Crystal & Space group & System & Theory & Result \\
\hline
rutile titanium dioxide & - & P$_{\mathrm{O}}$ center, 1 in 16 & hybrid DFT (HSE06) & calculated ε(lowest unoccupied) − ε(highest occupied) 1.643 eV; total magnetic moment per cell 1 Bohr magnetons; highest spin moment of any atom 0.383 Bohr magnetons \\
ZnAgCeAs$_2$ & P3m1 & (11$\bar{2}$0) face, 6.5 Å film & DFT-PBE & highest spin moment of any atom 1.009 Bohr magnetons \\